DFT results

Compound & Symmetry & Theory & Result \\
\hline
LaThCo4B4 & No. 65 & DFT-r2SCAN & density ρ 8.41 g cm⁻³; ΔE vs. competing phases 14 meV per atom; atomization energy per atom 5.80 eV/atom; DOS(EF) 0.31 per eV per atom \\
SbSiTe4 & No. 2 & r²SCAN+rVV10 & density ρ 5.50 g cm⁻³; ΔE vs. competing phases 14 meV per atom; atomization energy per atom 3.04 eV/atom \\
Zr3Co3NiSn3 & P3m1 & DFT-r2SCAN & density ρ 8.18 g cm⁻³; ΔE vs. competing phases 18 meV per atom; atomization energy per atom 5.07 eV/atom; DOS(EF) 0.54 per eV per atom \\
Ag2CuPO4 & P-1 & r²SCAN+rVV10 & density ρ 6.23 g cm⁻³; ΔE vs. competing phases 63 meV per atom; atomization energy per atom 4.46 eV/atom \\
Cd2BeO3 & Cmc21 & DFT-r2SCAN & density ρ 6.47 g cm⁻³; ΔE vs. competing phases 82 meV per atom; atomization energy per atom 4.16 eV/atom \\
CdZn2TeSe2 & No. 44 & r²SCAN+rVV10 & density ρ 5.62 g cm⁻³; atomization energy per atom 2.78 eV/atom \\
Ti3Mo18Re6Se32 & No. 146 & DFT-PBEsol & density ρ 7.70 g cm⁻³; ΔE vs. competing phases 87 meV per atom; DOS(EF) 0.24 per eV per atom \\
Cu7O3 & No. 148 & DFT-r2SCAN & density ρ 6.61 g cm⁻³; ΔE vs. competing phases 58 meV per atom; atomization energy per atom 3.98 eV/atom \\